Al4BiNP2 in No. 115 was studied in PET-MAD-S 1.6 (machine-learned potential), where its lowest q = 0 optical phonon frequency ν_opt (minus sign if imaginary) equals 52.39 1/cm. Al2AsGa2PSb2 in No. 5 was studied in DFT-LDA, where its lowest q = 0 optical phonon frequency ν_opt (minus sign if imaginary) equals 72.53 1/cm. Within r2SCAN meta-GGA, As2CsMg2Rb in No. 99 is found to have a lowest q = 0 optical phonon frequency ν_opt (minus sign if imaginary) of 62.35 1/cm, a direction-averaged lattice contribution to the thermal conductivity at 300 K of 2.477 W/m-K, a κ_lat ⊥ c at 300 K of 3.372 W/m-K, a c-axis lattice thermal conductivity at 300 K of 0.686 W/m-K and an average κL at 300 K (isotopically pure) of 2.513 W/m-K. Within DFT (PBEsol), CaGaIrZn in No. 160 is found to have a lowest q = 0 optical phonon frequency ν_opt (minus sign if imaginary) of 97.62 1/cm, a phonon contribution to the basal-plane electrical resistivity at 300 K of 22.16 μΩ cm, a phonon contribution to the c-axis resistivity at 300 K of 129.1 μΩ cm, an electron-phonon coupling strength λ of 0.596 and a 300 K electron mean free path of 4.834 nm. alpha′-Ag3In in Pm-3m (+0.5% uniaxial strain along [111]) was studied in HSE06 hybrid DFT (remark: doubtful: the k-mesh, or the interpolation on it, may be too coarse), where its lowest q = 0 optical phonon frequency ν_opt (minus sign if imaginary) equals 90.12 1/cm. AgBa2O4Y in No. 123 was studied in MACE-MPA-0+D3(BJ) (machine-learned potential), where its lowest q = 0 optical phonon frequency ν_opt (minus sign if imaginary) equals -48.17 1/cm. Within PET-MAD-S 1.6+D3(BJ) (machine-learned potential), Cu2SiO3 in Cmc21 is found to have a lowest q = 0 optical phonon frequency ν_opt (minus sign if imaginary) of 60.08 1/cm. AlMoPtW in No. 216 (using the WMoNiAl cell parameters) was studied in DFT (PBEsol), where its lowest q = 0 optical phonon frequency ν_opt (minus sign if imaginary) equals 158.7 1/cm. Within PET-MAD-S 1.6 (machine-learned potential), AgGa2Pt2Zn2 in No. 166 is found to have a lowest q = 0 optical phonon frequency ν_opt (minus sign if imaginary) of 48.82 1/cm. AgCuLa2 in No. 38 was studied in r2SCAN meta-GGA, where its lowest q = 0 optical phonon frequency ν_opt (minus sign if imaginary) equals 58.43 1/cm. Al3AsN2 in No. 156 was studied in DFT (PBEsol), where its lowest q = 0 optical phonon frequency ν_opt (minus sign if imaginary) equals 44.59 1/cm. Mo2Ru4AgAl in R-3m (-3.6% uniaxial strain along [0001]) was studied in HSE06 hybrid DFT, where its lowest q = 0 optical phonon frequency ν_opt (minus sign if imaginary) equals 128.9 1/cm.